Relaxed structures from a DFT study of NbN (Fm-3m); under a constant hydrostatic tension of 2 GPa, in tension along [100]

They can include metastable forms, forms that only their symmetry keeps from distorting, and reference structures, such as a clean host or a free molecule. Many lattices were held, and may come from another functional.

The crystal (NbN), relaxed in r2SCAN with its tensile strain held at 1% and its other strains free, under a hydrostatic tension of 2 GPa:
{"group": "I4/mmm", "cell": {"a": 3.121, "c": 4.465}, "sites": [["N", "2b", 0, 0, 0.5], ["Nb", "2a", 0, 0, 0]]}

The crystal (NbN), relaxed in r2SCAN with its tensile strain held at 2.5% and its other strains free, under a hydrostatic tension of 2 GPa:
{"group": "I4/mmm", "cell": {"a": 3.113, "c": 4.531}, "sites": [["N", "2b", 0, 0, 0.5], ["Nb", "2a", 0, 0, 0]]}

The crystal (NbN), relaxed in r2SCAN with its tensile strain held at 5% and its other strains free, under a hydrostatic tension of 2 GPa:
{"group": "I4/mmm", "cell": {"a": 3.099, "c": 4.641}, "sites": [["N", "2b", 0, 0, 0.5], ["Nb", "2a", 0, 0, 0]]}

The crystal (NbN), relaxed in r2SCAN with its tensile strain held at 7.5% and its other strains free, under a hydrostatic tension of 2 GPa:
{"group": "I4/mmm", "cell": {"a": 3.085, "c": 4.752}, "sites": [["N", "2b", 0, 0, 0.5], ["Nb", "2a", 0, 0, 0]]}

The crystal (NbN), relaxed in r2SCAN with its tensile strain held at 10% and its other strains free, under a hydrostatic tension of 2 GPa:
{"group": "I4/mmm", "cell": {"a": 3.072, "c": 4.862}, "sites": [["N", "2b", 0, 0, 0.5], ["Nb", "2a", 0, 0, 0]]}

The crystal (NbN), relaxed in r2SCAN with its tensile strain held at 15% and its other strains free, under a hydrostatic tension of 2 GPa:
{"group": "I4/mmm", "cell": {"a": 3.048, "c": 5.083}, "sites": [["N", "2b", 0, 0, 0.5], ["Nb", "2a", 0, 0, 0]]}

The crystal (NbN), relaxed in r2SCAN with its tensile strain held at 12.5% and its other strains free, under a hydrostatic tension of 2 GPa:
{"group": "I4/mmm", "cell": {"a": 3.06, "c": 4.973}, "sites": [["N", "2b", 0, 0, 0.5], ["Nb", "2a", 0, 0, 0]]}

The crystal (NbN), relaxed in PBEsol with its tensile strain held at 1% and its other strains free, under a hydrostatic tension of 2 GPa:
{"group": "I4/mmm", "cell": {"a": 3.099, "c": 4.433}, "sites": [["N", "2b", 0, 0, 0.5], ["Nb", "2a", 0, 0, 0]]}

The crystal (NbN), relaxed in PBEsol with its tensile strain held at 2.5% and its other strains free, under a hydrostatic tension of 2 GPa:
{"group": "I4/mmm", "cell": {"a": 3.091, "c": 4.499}, "sites": [["N", "2b", 0, 0, 0.5], ["Nb", "2a", 0, 0, 0]]}

The crystal (NbN), relaxed in PBEsol with its tensile strain held at 5% and its other strains free, under a hydrostatic tension of 2 GPa:
{"group": "I4/mmm", "cell": {"a": 3.078, "c": 4.609}, "sites": [["N", "2b", 0, 0, 0.5], ["Nb", "2a", 0, 0, 0]]}

The crystal (NbN), relaxed in PBEsol with its tensile strain held at 7.5% and its other strains free, under a hydrostatic tension of 2 GPa:
{"group": "I4/mmm", "cell": {"a": 3.065, "c": 4.719}, "sites": [["N", "2b", 0, 0, 0.5], ["Nb", "2a", 0, 0, 0]]}

The crystal (NbN), relaxed in PBEsol with its tensile strain held at 10% and its other strains free, under a hydrostatic tension of 2 GPa:
{"group": "I4/mmm", "cell": {"a": 3.053, "c": 4.828}, "sites": [["N", "2b", 0, 0, 0.5], ["Nb", "2a", 0, 0, 0]]}

The crystal (NbN), relaxed in PBEsol with its tensile strain held at 15% and its other strains free, under a hydrostatic tension of 2 GPa:
{"group": "I4/mmm", "cell": {"a": 3.03, "c": 5.048}, "sites": [["N", "2b", 0, 0, 0.5], ["Nb", "2a", 0, 0, 0]]}

The crystal (NbN), relaxed in PBEsol with its tensile strain held at 12.5% and its other strains free, under a hydrostatic tension of 2 GPa:
{"group": "I4/mmm", "cell": {"a": 3.041, "c": 4.938}, "sites": [["N", "2b", 0, 0, 0.5], ["Nb", "2a", 0, 0, 0]]}

The crystal (NbN), relaxed in RPBE with its tensile strain held at 1% and its other strains free, under a hydrostatic tension of 2 GPa:
{"group": "I4/mmm", "cell": {"a": 3.143, "c": 4.497}, "sites": [["N", "2b", 0, 0, 0.5], ["Nb", "2a", 0, 0, 0]]}

The crystal (NbN), relaxed in RPBE with its tensile strain held at 2.5% and its other strains free, under a hydrostatic tension of 2 GPa:
{"group": "I4/mmm", "cell": {"a": 3.134, "c": 4.563}, "sites": [["N", "2b", 0, 0, 0.5], ["Nb", "2a", 0, 0, 0]]}

The crystal (NbN), relaxed in RPBE with its tensile strain held at 5% and its other strains free, under a hydrostatic tension of 2 GPa:
{"group": "I4/mmm", "cell": {"a": 3.12, "c": 4.675}, "sites": [["N", "2b", 0, 0, 0.5], ["Nb", "2a", 0, 0, 0]]}

The crystal (NbN), relaxed in RPBE with its tensile strain held at 7.5% and its other strains free, under a hydrostatic tension of 2 GPa:
{"group": "I4/mmm", "cell": {"a": 3.106, "c": 4.786}, "sites": [["N", "2b", 0, 0, 0.5], ["Nb", "2a", 0, 0, 0]]}

The crystal (NbN), relaxed in RPBE with its tensile strain held at 10% and its other strains free, under a hydrostatic tension of 2 GPa:
{"group": "I4/mmm", "cell": {"a": 3.093, "c": 4.897}, "sites": [["N", "2b", 0, 0, 0.5], ["Nb", "2a", 0, 0, 0]]}

The crystal (NbN), relaxed in RPBE with its tensile strain held at 15% and its other strains free, under a hydrostatic tension of 2 GPa:
{"group": "I4/mmm", "cell": {"a": 3.068, "c": 5.12}, "sites": [["N", "2b", 0, 0, 0.5], ["Nb", "2a", 0, 0, 0]]}

The crystal (NbN), relaxed in RPBE with its tensile strain held at 12.5% and its other strains free, under a hydrostatic tension of 2 GPa:
{"group": "I4/mmm", "cell": {"a": 3.08, "c": 5.009}, "sites": [["N", "2b", 0, 0, 0.5], ["Nb", "2a", 0, 0, 0]]}
